Calculated properties

r2SCAN meta-GGA predicts that monoclinic Hf2RhIrAs2 in Pm, no. 6 has a r2SCAN gap without the coupling of 0.24 eV.

r2SCAN meta-GGA gives monoclinic AgBSe2 in P21, no. 4 a r2SCAN gap without the coupling of 1.23 eV.

r2SCAN meta-GGA gives trigonal CsTlTiF6 in P312, no. 149 a r2SCAN gap without the coupling of 4.25 eV.

r2SCAN meta-GGA predicts that monoclinic C6H18I2N2 in P21/c, no. 14 has a r2SCAN gap without the coupling of 4.95 eV.